Computed values

DFT-r2SCAN predicts that a (001) slab of Ti6Mn5Al in Immm has a surface energy of 1.84 J/m2.
DFT-r2SCAN predicts that the (010) surface of Cs12PdIr3F28 in Immm has a surface energy of 0.23 J/m2.
r2SCAN+rVV10 predicts that a (001) slab of Zn2Ge2SbAs3 in C2 has a surface energy of 0.80 J/m2.
r2SCAN+U predicts that a (11-20) slab of CaTiMo(PO4)3 in R3c (remark: perhaps lowered by a distortion) has a surface energy of 1.18 J/m2.
DFT-r2SCAN predicts that the (110) surface of CaB4 in P4/mbm has a surface energy of 2.20 J/m2.
DFT-r2SCAN predicts that a (001) slab of YAg2 in I4/mmm has a surface energy of 1.33 J/m2.
DFT-r2SCAN predicts that a (60-1) slab of beta-silver vanadium trioxide in Cm has a surface energy of 0.47 J/m2.
DFT-r2SCAN predicts that a (110) slab of SrBe8Cd7Si16As32 in I-4 (remark: may be polar) has a surface energy of 0.65 J/m2.
DFT-r2SCAN gives a (001) slab of ZrZn2In in P4/mmm a surface energy of 1.46 J/m2.
r2SCAN+rVV10 predicts that a (100) slab of La4Ge2Bi in I-42d has a surface energy of 1.06 J/m2.
DFT-r2SCAN gives a (01-15) slab of ZnMnO3 in R3c a surface energy of 1.41 J/m2.
r2SCAN+rVV10 predicts that a (001) slab of Cd2TeSe in I-42d has a surface energy of 0.49 J/m2.
r2SCAN+rVV10 gives a (211) slab of σ-Nb2Ir a surface energy of 3.20 J/m2.
DFT-r2SCAN predicts that the (1-10) surface of Cu2InAlSe3S in P1 has a surface energy of 0.46 J/m2.
r2SCAN+rVV10 gives a (-111) slab of Sb7(AsF6)F34 in P-1 a surface energy of 0.14 J/m2.
DFT-r2SCAN predicts that the (10-12) surface of ScNi2Ge in P63/mmc (no spin) has a surface energy of 1.74 J/m2.
DFT-r2SCAN predicts that the (11-1) surface of Zn8MoTe7O32 in C2 (remark: may be polar) has a surface energy of 0.90 J/m2.
DFT-r2SCAN gives the (116) surface of Sr2Pd3Sb3 in Immm a surface energy of 0.69 J/m2.
DFT-r2SCAN predicts that a (21-31) slab of MoCr7 in R-3m has a surface energy of 2.76 J/m2.
DFT-r2SCAN predicts that the (110) surface of Ba4B11O20F in Cmc21 has a surface energy of 0.76 J/m2.
r2SCAN+rVV10 predicts that a (110) slab of Sr3Sn2Se7 in P2_1/c has a surface energy of 0.48 J/m2.
DFT-r2SCAN predicts that a (103) slab of Mg16HfSn7Ge8P32 in I-4 (remark: may be polar) has a surface energy of 0.88 J/m2.
DFT-r2SCAN predicts that a (12-1) slab of SrCa7V8O16 in C2 (remark: may be polar) has a surface energy of 0.98 J/m2.
r2SCAN+U gives a (10-1) slab of Mg4Mn5Te3O18 in C2/c a surface energy of 0.97 J/m2.
r2SCAN+U gives a (0001) slab of V3MoO6 in R3 a surface energy of 1.51 J/m2.
DFT-r2SCAN predicts that a (101) slab of MgAl2Te4 in I-4 (remark: may be polar) has a surface energy of 0.41 J/m2.
DFT-r2SCAN gives a (210) slab of YB12 (yttrium dodecaboride) in Fm-3m a surface energy of 3.09 J/m2.
DFT-r2SCAN predicts that a (031) slab of BaO3 in Aea2 (remark: may be polar) has a surface energy of 0.69 J/m2.
r2SCAN+rVV10 predicts that a (001) slab of La5Sb4Br in Immm has a surface energy of 0.83 J/m2.
DFT-PBEsol predicts that a (100) slab of V8C7 in P4_332 has a surface energy of 2.05 J/m2.
r2SCAN+rVV10 predicts that a (011) slab of Sc4PS2 in Cmcm has a surface energy of 1.27 J/m2.
r2SCAN+rVV10 gives a (01-12) slab of Cu5Ge in R32 a surface energy of 1.72 J/m2.